Computed values

KRhSe2 (10-10) (space group P-3m1), 16.5 Å film; HISS+SOC (remark: doubtful: it includes the strain energy of another functional's geometry); γ_surf: 0.50 J/m^2
trivanadium tetrasulfide (110) (space group C2/m), 9.2 Å film; PET-OMat-S (machine-learned potential) (remark: not the ground state); γ_surf: 0.85 J/m^2
Ta6V7 (space group R-3m), (10-11) surface, 4.3 Å film; HSE (remark: doubtful: it includes the strain energy of another functional's geometry); γ_surf: 3.06 J/m^2
CaPtAl (010) (space group Pbcm), 7.5 Å film; GGA-PBEsol; γ_surf: 1.43 J/m^2